{"formula": "SnSi3", "sg": "P3m1", "case": "(11-20) surface, 10.0 Å film, hydrogen-capped", "xc": "LAK", "CBM depth below vacuum [eV]": 3.13}
{"formula": "Ti₆CN₅", "sg": "Cmmm, No. 65", "case": "Bᵢ (q = 0), 24-site supercell, all Δμ = 0 relative to the elemental phases", "xc": "PET-OMAD-S (machine-learned potential)", "E_form [eV]": 4.52}
{"formula": "B2 CoTi", "xc": "SevenNet-0 (machine-learned potential)", "average volume per atom [Å³ per atom]": 13.2}
{"formula": "LiNbO2", "sg": "P63/mmc", "xc": "DFT-LDA", "theoretical electronic band gap [eV]": 1.67}
{"formula": "aluminium oxide", "sg": "Pbcn, No. 60", "case": "(100) slab, 7.1 Å slab", "xc": "DFT (PBE)", "surface energy σ [J/m^2]": 1.23, "experiment": "Al2O3 (phase not stated): mean surface energy = 0.905 J/m² (polycrystal)"}
{"formula": "MgMn₄O₆", "sg": "P1̄, No. 2", "case": "Fᵢ (q = 0), 33-atom supercell", "xc": "DFT (PBEsol)", "total spin magnetic moment of the cell [Bohr magnetons]": 5, "maximum site-projected spin moment [Bohr magnetons]": 3.688}
{"formula": "TiAl₄", "sg": "R3̄m, No. 166", "case": "(112̄0) slab, 7.3 Å slab", "xc": "DFT (PBEsol)", "remark": "doubtful: it includes the strain energy of another functional's geometry", "surface energy σ [J/m^2]": 1.33}
{"formula": "MoSSe", "sg": "P3̄m1, No. 164", "case": "freestanding sheet, 2 layers thick", "xc": "DFT (PBE)", "remark": "doubtful", "ionisation energy [eV]": 5.86}
{"formula": "rutile-type magnesium difluoride", "xc": "TPSS", "remark": "doubtful: it includes the strain energy of another functional's geometry", "E_form [eV/atom]": -3.56, "experiment": "formation enthalpy = -263.5 kcal/mol (single crystal, 298 K)"}
{"formula": "Sb₄Se₂STe₃", "sg": "C2/m, No. 12", "xc": "DFT-LDA", "remark": "doubtful: it includes the strain energy of another functional's geometry", "E_form [eV/atom]": -0.18}
{"formula": "Sc₄Al₃GaO₁₂", "sg": "R3, No. 146", "xc": "DFT (PBEsol)", "ρ [g/cm³]": 4.248, "mean NN distance [Å]": 1.955, "length of lattice vector a [Å]": 5.088, "unit-cell parameter c [Å]": 27.32, "mean Ga–neighbor distance (6 nearest neighbors) [Å]": 2.028, "mean Al–neighbor distance (6 nearest neighbors) [Å]": 1.952}
{"formula": "TaVO₄", "sg": "Cmmm, No. 65", "case": "Vac_Ta (q = 0), 24-atom supercell", "xc": "DFT (PBEsol)", "average outward relaxation of the first-neighbor shell around the defect [Å]": 0.208, "largest atomic shift in the host crystal [Å]": 0.274}
{"formula": "TiReSi", "sg": "P6̄2m, No. 189", "case": "(101̄0) slab, 19.7 Å slab", "xc": "DFT (PBE)", "surface energy σ [J/m^2]": 2.75}
{"formula": "In₂Ga₂AlP₅", "sg": "Cm, No. 8", "xc": "r2SCAN meta-GGA", "E_form [eV/atom]": -0.49}
{"formula": "platinum", "case": "Hᵢ (q = 0), 27-atom supercell", "xc": "DFT (PBEsol)", "electronic density of states near the Fermi level (within about 0.4 eV) [states/eV per atom]": 1.358}
{"formula": "Pt2Ni3", "case": "(100) film, about 8 Å thick ({211} on the underlying cubic axes), with Au for the outermost Pt", "xc": "DFT-LDA", "theoretical electronic band gap [eV]": 0.00}
{"formula": "CdCl2", "sg": "R-3m", "case": "sheet, 3 layers", "xc": "MACE-MPA-0+D3(BJ) (machine-learned potential)", "energy of cleavage [J/m^2]": 0.21}
{"formula": "β-Si3N4", "sg": "P63/m", "case": "(0001) surface, 4.4 Å film", "xc": "RPBE", "ionisation energy [eV]": 5.72}
{"formula": "CaCd₂P₂", "sg": "P3̄m1, No. 164", "xc": "PET-OMat-S (machine-learned potential)", "E_form [eV/atom]": -0.58}
{"formula": "CsRbCl2", "sg": "P-3m1", "case": "(10-10) surface, 16.0 Å film", "xc": "PW91", "theoretical electronic band gap [eV]": 4.49}
{"formula": "Ir4Cd", "sg": "R-3m", "case": "(10-11) surface, 4.7 Å film", "xc": "DFT (PBEsol)", "surface energy σ [J/m^2]": 2.43}
{"formula": "SnSSe", "sg": "P3m1, No. 156", "case": "freestanding sheet, 3 layers thick", "xc": "HSE06@PBE", "remark": "doubtful", "CBM depth below vacuum [eV]": 5.02}
{"formula": "HgCdSeTe", "sg": "Pmm2, No. 25", "xc": "DFT (PBE)", "length of lattice vector a [Å]": 4.557, "cell parameter along the b axis [Å]": 4.562, "unit-cell parameter c [Å]": 6.423, "ρ [g/cm³]": 6.462, "mean NN distance [Å]": 2.756, "mean Te–neighbor distance (4 nearest neighbors) [Å]": 2.848}
{"formula": "hafnium zirconate", "sg": "Pmmn, No. 59", "case": "(100) slab, 5.4 Å slab", "xc": "PET-OMat-S (machine-learned potential)", "surface energy σ [J/m^2]": 1.67}
{"formula": "germanium", "case": "(001) slab, H-capped slab of thickness 14.4 Å", "xc": "rSCAN", "ionisation energy [eV]": 4.76}
{"formula": "cuprite dicopper oxide", "case": "(111) slab, 7.3 Å slab", "xc": "DFT (PBEsol)", "theoretical electronic band gap [eV]": 0.61, "experiment": "bulk Cu2O (Pn-3m): band gap = 2.1 eV (direct)"}
{"formula": "NaCl-type indium(II) telluride", "case": "V_Te (q = 0), 32-atom supercell", "xc": "DFT (PBEsol)", "average outward relaxation of the first-neighbor shell around the defect [Å]": -0.272, "largest atomic shift in the host crystal [Å]": 1.387}
{"formula": "MoSiC₂", "sg": "P3m1, No. 156", "xc": "PET-OMAD-S (machine-learned potential)", "E_form [eV/atom]": 0.21}
{"formula": "Ga₂AlPAs₂", "sg": "Imm2, No. 44", "case": "(010) slab, 5.9 Å slab", "xc": "DFT (PBEsol)", "surface energy σ [J/m^2]": 0.74}
{"formula": "Ag₂AlGaAs₂I₂", "sg": "C2, No. 5", "case": "(100) slab, 6.1 Å slab", "xc": "DFT (PBEsol)", "surface energy σ [J/m^2]": 0.29}
{"formula": "orthorhombic BaI2", "sg": "Pnma", "case": "Se substituting for I (3-fold site), 12.5% Se", "xc": "DFT (PBEsol)", "theoretical width of the largest electronic gap close to EF [eV]": 2.130, "theoretical E_LUMO − E_HOMO [eV]": 0.645}
{"formula": "PbSnTe2", "sg": "P4/mmm", "case": "(110) surface, 6.4 Å film", "xc": "r2SCAN meta-GGA", "CBM depth below vacuum [eV]": 3.29}